Simulation summary

orthorhombic Hf2SiN4 [No. 74] by PBE0@PBE -> calculated lowest direct bandgap 3.275 eV
monoclinic In3Ga2N5 [No. 8], [010] axis strained uniaxially by +0.75% by GGA-PBEsol (remark: doubtful: the gap is so narrow that the bands may be crossed or inverted) -> calculated lowest direct bandgap 0.142 eV
trigonal InAlP2 [No. 156] by HSE06@PBE -> calculated lowest direct bandgap 2.124 eV; vs measured: Al0.5In0.5P (alloy, F-43m): smallest direct gap 2.61 eV (film, 6e+17 carriers per cm³, p-type cladding layer in laser structure, photoreflectance)
orthorhombic CdSSe4 [No. 31] by r²SCAN+rVV10 -> calculated lowest direct bandgap 0.892 eV
trigonal CaMg2As2 [No. 164], under biaxial strain of +0.8% in the (0001) plane by PBE+D4 -> calculated lowest direct bandgap 1.454 eV
GeSb2Se4, sheet by r²SCAN+rVV10 -> calculated lowest direct bandgap 0.527 eV
monoclinic SnSiO4 [No. 3], [010] axis strained uniaxially by -3% by GGA-PBEsol -> calculated lowest direct bandgap 2.126 eV
monoclinic MgHfSi2O7 [No. 5], under biaxial strain of -1.2% in the (010) plane by HSE06@PBE -> calculated lowest direct bandgap 6.577 eV